SiH(CH₃)₃* dissociation into SiH(CH₃)₂* and CH₃* on F-precovered Ru(0001) (11.8 F/nm²), 1.02 nm² of surface per periodic cell; optB88-vdW//rev-vdW-DF2 (remark: the same calculation in rev-vdW-DF2 missed its lab check on clean surfaces' barriers; only an estimate, as no saddle converged); activation energy (E_a) relative to the adsorbed reactant state 2.01 eV; saddle-point energy with respect to the gaseous reactant 0.98 eV
bare β-Ga2O3(010), ordered monolayer of the alcohol C8H18O (R-OH → RO* + H*, R = octyl, H* on a surface anion), 4.37 molecules per nm², 3 per cell; BEEF-vdW on rev-vdW-DF2 geometries (remark: not checked against measurements; the uncoated surface has a lower, rebuilt form); per-molecule reaction energy ΔE_r (from the uncoated surface and gaseous reactant, ΔE_r < 0 favorable) -1.94 eV
the gas-phase protolysis SiHCl3 + CH3C(O)OH → SiCl3OC(CH3)(O) + H2; PW6B95-D3(BJ)//ωB97X-D3(BJ) (remark: the same calculation in ωB97M-V missed its lab check on activation energies); singlet TS enthalpy relative to isolated reactants (T = 298 K) 77.5 kJ/mol
TaN (P-6m2), cleavage through a sheet of F on N sites in the (10-10) plane, WC-type structure, 2.95 F per nm² or 1 per 4 primitive cells of the plane, neutral cell, cut between atomic planes 1.70 Å apart, with N outermost on one side and Ta on the other; RPBE on rescaled r2SCAN geometries (remark: not checked against measurements; may be of another magnetic state); change in the work of rigid separation from the pure host value, per fluorine atom -5.19 eV; rigid-block cohesive strength estimated at the separation of maximum traction in r2SCAN 39.7 GPa; relative change in cohesive strength vs. the pure crystal (estimated at the r2SCAN peak-stress separation) -28.3 %
cubic BAs, vacancy–As complex (VB–AsB), lowest-energy structure taken separately for each charge; r2SCAN meta-GGA (remark: the spin is unsure; not checked against measurements); algebraically smallest eigenvalue of P_ij, the elastic dipole tensor, in the +1 charge state with E_F at the valence-band edge (positive if the crystal expands) 9.8 eV; middle principal elastic dipole moment at charge +1, Fermi level at VBM (sign convention: positive expands the crystal) 10.3 eV; maximum eigenvalue of the elastic dipole tensor P_ij for q = +1 and E_F = E_VBM (positive = expansive) 18.4 eV
amorphous InGaO_x (In/Ga = 1/5), O atom (bonded to 2 Ga; to 1 In and 2 Ga without the defect; 1.42 Å from the defect) at an O vacancy (charge +2; the missing O was bonded to 3 Ga; nearest metals Ga at 1.9 Å, Ga at 2.2 Å, Ga at 2.8 Å, Ga at 3.0 Å and Ga at 3.3 Å); LAK on r2SCAN geometries (remark: such values missed their lab check; a learned potential made the glass; includes a lasting rearrangement of the glass); nuclear quadrupole coupling constant C_Q of ¹⁷O 4.04 MHz
trimethylsilylated α-cristobalite SiO₂(101) (2.4 OSiMe3/nm², 2.4 OH/nm²), S atom (bonded to O of the surface; accepting 2 H bonds from O) of adsorbed atomic S, adsorbed at an areal density of 0.61/nm²; PBEsol ΔSCF on r2SCAN+rVV10 geometries (remark: its lab check passed, but had no case like this; one of several forms of this termination; at best metastable, as a reacted form is lower; less sure, as electrons probably drifted into a level that the hole pulls down); S 2p3/2 BE (vs. E_vac of the adsorbate-free surface, one-point calibration to experiment) 167.73 eV
OsAl (Pm3̄m), Cd diffusion by exchange with a vacancy, substitutional on the Al site, paired with V_Al; r2SCAN meta-GGA (remark: not checked against measurements; an upper bound; activation energies built on it missed their lab check); activation energy for migration in three dimensions 4.14 eV; maximum saddle-point energy of the dopant-moving jumps, with the lowest dopant–vacancy pair as zero 4.08 eV